Computed values

With vdW-DF3-opt1, we obtain for germanium ditelluride (space group P21/c) a density of electronic states g(E) within roughly 0.4 eV on either side of the Fermi level of 0.325 states/eV per atom. With r2SCAN+D3(BJ), we obtain for Ta4C2Se2TeS (space group Cm) a mean Te–neighbor distance (3 nearest neighbors) of 2.816 Å and a mean S–neighbor distance (3 nearest neighbors) of 2.490 Å. With HSE, we obtain for Ga2InN2As (space group Imm2) ((001)-plane biaxial strain: +0.75%) a density of electronic states g(E) within roughly 0.2 eV on either side of the Fermi level of 0.071 states/eV per atom, a total energy per atom referenced to zero strain of 0.769 meV per atom and an average in-plane normal stress (+ tensile, − compressive) of 1.045 GPa. With r²SCAN, we obtain for LaKSSe (space group R3m) a volume of 30.8 A^3/atom. Calculations on La2Rh (space group R-3m) with SevenNet-0 (machine-learned potential) yield a volume of 31.3 A^3/atom. With SevenNet-l3i5 (machine-learned potential), we obtain for V2HfC2 (space group R-3m) an elastic stiffness constant C44 of 87.51 GPa, a Poisson's ratio (Voigt–Reuss–Hill average) of 0.254, a polycrystalline longitudinal elastic wave velocity v_l of 5.974 km s⁻¹, a transverse wave speed c_T in a polycrystalline solid of 3.432 km s⁻¹ and a Debye temperature (elastic) of 498.9 K. With GGA-PBEsol, we obtain for AlMo4C2As (space group P-6m2) a bulk resistivity at room temperature of 51.9 μΩ cm. With SCAN+rVV10, we obtain for Cs2RbTlCl4 (space group I4/mmm) (+2% uniaxial strain along [001]) a total energy per atom referenced to zero strain of 1.648 meV per atom and a stress along the uniaxial loading direction (positive for tension) of 0.774 GPa. With r²SCAN, we obtain for Al2NP (space group Pmc21) a harmonic average of the effective mass of holes over crystal directions of 0.449 mₑ. Calculations on Pt3InSb (space group P-6m2) with r²SCAN yield a calculated density of 14.24 g/cm³, an avg. NN distance r_NN of 2.666 Å, a length of lattice vector a of 4.455 Å, a lattice parameter c of 5.575 Å and a mean Pt-site bond distance (CN = 11) of 2.876 Å. Calculations on SnGe2SiO8 (space group Cmmm) with GGA-PBEsol yield an enthalpy of formation of -1.99 eV per atom. With HSE, we obtain for MgZn4Se3Te2 (space group Cm) (+2% biaxial strain in the (001) plane) a calculated direct band gap of 2.185 eV. With r²SCAN, we obtain for Cd2KRbAs2 (space group P4mm) (remark: doubtful) a harmonic average of the effective mass of holes over crystal directions of 0.477 mₑ. Calculations on AgSrSCl (space group P4/nmm) (uniaxially strained by -2.4% along [001]) with HSE yield a calculated band gap of 2.10 eV. Calculations on WMo3SSe7 (space group P3m1) with HSE06+D3(BJ) yield a volume of 18.6 A^3/atom. With optB88-vdW, we obtain for TlMgNaF4 (space group I4mm) a volume of 15.4 A^3/atom.